Calculated properties

compound  symmetry  case  functional  remark  result
Pd$_{9}$Y$_{2}$Te  P4/mmm  -  HSE  -  electronic DOS in a window of about ±0.4 eV centered on the Fermi energy 0.319 states/eV per atom
NbTe3  P21/m  -  r²SCAN+rVV10  -  electronic DOS in a window of about ±0.4 eV centered on the Fermi energy 0.452 states/eV per atom
VCo3  Pm-3m  -  GGA-PBEsol  -  electronic DOS in a window of about ±0.4 eV centered on the Fermi energy 1.014 states/eV per atom
TiHf2NbO8  Pmm2  Er substituting for Hf (site 2 of 2), 1 in 4  r²SCAN  -  electronic DOS in a window of about ±0.4 eV centered on the Fermi energy 0.300 states/eV per atom; spin polarisation near the Fermi level -58.03 %; net spin magnetic moment per cell 2.521 μ_B; largest on-site spin moment 2.895 μ_B
Au$_{5}$SrBa$_{4}$  P4/mmm  Cd on the Au site (site 1 of 3), 20% Cd doping  r²SCAN  -  electronic DOS in a window of about ±0.4 eV centered on the Fermi energy 0.735 states/eV per atom
Ga$_{2}$CuPtSr  P4/nmm  Zn on the Ga site (5-fold site), 6.25% Zn doping  HSE  -  electronic DOS in a window of about ±0.4 eV centered on the Fermi energy 0.376 states/eV per atom
Hf2PdNiSi4  Pm  neutral Ni-on-Pd antisite, 32-atom cell  r²SCAN  -  electronic DOS in a window of about ±0.4 eV centered on the Fermi energy 0.453 states/eV per atom
Zn$_{3}$PtBa  I4mm  Ag on the Zn site (5-fold site), on 1 of 15 sublattice sites  HSE  -  electronic DOS in a window of about ±0.4 eV centered on the Fermi energy 0.430 states/eV per atom
ZnAuLaAs$_{2}$  P3m1  -  r²SCAN+D3(BJ)-ATM+SOC  -  electronic DOS in a window of about ±0.4 eV centered on the Fermi energy 0.083 states/eV per atom
Al$_{4}$Cu$_{3}$Ru  P4/mmm  Si on the Al site, on 1 of 16 sublattice sites  GGA-PBEsol  -  electronic DOS in a window of about ±0.4 eV centered on the Fermi energy 0.331 states/eV per atom
IrNb$_{3}$  Pm$\bar{3}$n  Rh on the Nb site, on 1 of 24 sublattice sites  GGA-PBEsol  -  electronic DOS in a window of about ±0.4 eV centered on the Fermi energy 0.787 states/eV per atom
Y2Pd4CuGa3  P-4m2  -  rev-vdW-DF2  -  electronic DOS in a window of about ±0.4 eV centered on the Fermi energy 0.542 states/eV per atom
Ga$_{2}$In$_{5}$As$_{2}$Sb$_{5}$  Cm  Mg on the In site (site 3 of 5), on 1 of 15 sublattice sites  r²SCAN  -  electronic DOS in a window of about ±0.4 eV centered on the Fermi energy 0.134 states/eV per atom
AuPd$_{14}$Nb  P4/mmm  neutral Nb on the Pd site (site 2 of 5), 32-atom host supercell  r²SCAN  -  electronic DOS in a window of about ±0.4 eV centered on the Fermi energy 0.869 states/eV per atom
BiGa$_{4}$Au$_{3}$Sr$_{2}$  P$\bar{4}$m2  neutral vacancy on the Au sublattice (8-fold site), 30-atom host supercell  r²SCAN+D4  -  electronic DOS in a window of about ±0.4 eV centered on the Fermi energy 0.337 states/eV per atom
Mo4As3P  Pm  neutral As interstitial, 32-atom cell  r²SCAN+SOC  -  electronic DOS in a window of about ±0.4 eV centered on the Fermi energy 0.579 states/eV per atom
Zr$_{4}$O  Pm$\bar{3}$m  neutral vacancy on the Zr sublattice (12-fold site), 40-atom host supercell  SCAN+rVV10  -  electronic DOS in a window of about ±0.4 eV centered on the Fermi energy 0.805 states/eV per atom
PdZn5  P-62m  -  mBEEF  -  electronic DOS in a window of about ±0.4 eV centered on the Fermi energy 0.241 states/eV per atom
Pd$_{3}$V$_{5}$Ti  Fmm2  -  GGA-PBEsol  -  electronic DOS in a window of about ±0.4 eV centered on the Fermi energy 1.449 states/eV per atom; mixing energy relative to Ti$_{2}$Pd and V$_{2}$Pd in the I4/mmm structure 9.129 meV per atom
NiAl$_{7}$Pd$_{6}$Pt$_{2}$La$_{4}$  C2  pair in the close arrangement  HISS  -  electronic DOS in a window of about ±0.4 eV centered on the Fermi energy 0.532 states/eV per atom
Sn$_{3}$AuPd$_{12}$  P4/mmm  Pt on the Pd site (site 2 of 5), on 1 of 24 sublattice sites  r²SCAN  -  electronic DOS in a window of about ±0.4 eV centered on the Fermi energy 0.671 states/eV per atom
Au$_{2}$Rh$_{7}$La$_{3}$  C2/m  neutral vacancy on the Rh sublattice (7-fold site), 36-atom host supercell  GGA-PBEsol  -  electronic DOS in a window of about ±0.4 eV centered on the Fermi energy 0.749 states/eV per atom
Ca6NiAs2  P-62m  neutral Ca vacancy (11-fold site), 27-atom cell  optB88-vdW  -  electronic DOS in a window of about ±0.4 eV centered on the Fermi energy 0.550 states/eV per atom; spin polarisation near the Fermi level -1.51 %; net spin magnetic moment per cell 1.869 μ_B; largest on-site spin moment 0.078 μ_B
CaScHf2N4  Imma  -  HSE  -  electronic DOS in a window of about ±0.4 eV centered on the Fermi energy 0.143 states/eV per atom
AuNb$_{2}$Ta$_{3}$  P4/mmm  neutral vacancy on the Au sublattice, 24-atom host supercell  HSE  -  electronic DOS in a window of about ±0.4 eV centered on the Fermi energy 0.791 states/eV per atom
Ag3Al5  P4mm  Pb substituting for Al (site 5 of 5), 1 in 20  GGA-PBEsol  -  electronic DOS in a window of about ±0.4 eV centered on the Fermi energy 0.335 states/eV per atom
Ir2ZnGa  P4/mmm  neutral Zn-on-Ga antisite, 32-atom cell  r²SCAN+SOC  -  electronic DOS in a window of about ±0.4 eV centered on the Fermi energy 0.346 states/eV per atom
fcc Ir  Fm-3m  Er substituting for Ir, 1 in 27  HSE  -  electronic DOS in a window of about ±0.4 eV centered on the Fermi energy 0.702 states/eV per atom; spin polarisation near the Fermi level 1.93 %; largest on-site spin moment 2.976 μ_B
Ru$_{17}$Zr  C2/m  intermediate defect pair  TM  -  electronic DOS in a window of about ±0.4 eV centered on the Fermi energy 0.886 states/eV per atom
2H-TaS$_{2}$  -  -  rev-vdW-DF2  -  electronic DOS in a window of about ±0.4 eV centered on the Fermi energy 0.637 states/eV per atom
VPd14Ga  P4/mmm  neutral V-on-Pd antisite (site 5 of 5), 32-atom cell  GGA-PBEsol  -  electronic DOS in a window of about ±0.4 eV centered on the Fermi energy 0.990 states/eV per atom
Al$_{3}$ZnMg$_{3}$  P6$_{3}$/m  Hg on the Al site, on 1 of 12 sublattice sites  LDA  doubtful  electronic DOS in a window of about ±0.4 eV centered on the Fermi energy 0.353 states/eV per atom